First-principles data

Formula, Symmetry, Case, Functional, Remark, Surface energy σ [J m⁻²]
Sc3AuO (121), "Imma, orthorhombic", -, r2SCAN meta-GGA, -, 1.61
BaCaCrF7 (110), "P21/c, monoclinic", -, r2SCAN+U, -, 0.48
KCuSe, P63/mmc, (11-24) surface, r2SCAN+rVV10, -, 0.48
Cu6TaNbS8 (001), "P-4m2, tetragonal", -, r2SCAN meta-GGA, -, 0.50
Sc4SbTe3 (010), "Cmmm, orthorhombic", -, r2SCAN+rVV10, -, 0.56
Y5Cd4Al (215), "P4/mmm, tetragonal", -, r2SCAN meta-GGA, -, 1.18
Hf3ZnSi3 (20-1), "C2/m, monoclinic", -, r2SCAN meta-GGA, -, 1.52
In4GeSb2Te, I-42m, (102) surface, r2SCAN+rVV10, -, 0.57
Ti6C5 (01-14), "P-3m1, trigonal", -, DFT (PBEsol), -, 1.94
Pb4Hf3TiO12 (021), "Pm, monoclinic", -, r2SCAN meta-GGA, -, 1.01
Mg2GaSbN4 (230), "Pmn21, orthorhombic", -, r2SCAN+rVV10, -, 1.65
HgGe(PO4)2, C2/m, (001) surface, r2SCAN meta-GGA, -, 0.68
NaCl-type SnTe (210), -, -, r2SCAN+rVV10, -, 0.39
La3ZnO (010), "Imma, orthorhombic", -, r2SCAN+rVV10, -, 1.04
Sc2Hf3N4 (10-14), "P-3m1, trigonal", -, r2SCAN meta-GGA, -, 1.84
BaIn4Se7 (111), "Pmn21, orthorhombic", -, r2SCAN+rVV10, perhaps lowered by a distortion, 0.55
Ti6C3O2 (10-1), "C2/m, monoclinic", -, r2SCAN meta-GGA, -, 1.80
cyclododecasulfur (S), -, (100) surface plane, r2SCAN+rVV10, -, 0.13
Mo3B, Cmcm, (131) surface, r2SCAN meta-GGA, -, 3.02
CaPtP (102), "Pmc21, orthorhombic", -, r2SCAN+rVV10, -, 1.29
M'-TmTaO4 (11-1), -, -, r2SCAN+rVV10, -, 1.25
RbAuTe2 (201), "P4/mbm, tetragonal", -, r2SCAN+rVV10, -, 0.34
CsTe2O6 (01-15), "R-3m, rhombohedral", -, r2SCAN meta-GGA, may be polar, 0.73
LaIr2Ge2 (101), "P4/nmm, tetragonal", -, r2SCAN meta-GGA, -, 1.41
Co3InSn2 (20-21), "P6/mmm, hexagonal", -, DFT (PBEsol), -, 1.47
BiCuTe2 (015), "Pnma, orthorhombic", -, r2SCAN+rVV10, -, 0.39
LuCo3Be2 (21-30), "P6/mmm, hexagonal", -, DFT (PBEsol), -, 2.55
Zr3GeO8 (100), "I-42m, tetragonal", -, r2SCAN meta-GGA, -, 1.57
CdWN2, P63/mmc, (10-15) surface, r2SCAN meta-GGA, -, 1.18
Sc4As3Se (010), "Cmmm, orthorhombic", -, r2SCAN meta-GGA, -, 0.70
Ta2WOs (211), "Fm-3m, cubic", -, r2SCAN meta-GGA, -, 3.49
DyTiFe5Co6 (130), "Imm2, orthorhombic", -, r2SCAN meta-GGA, -, 2.23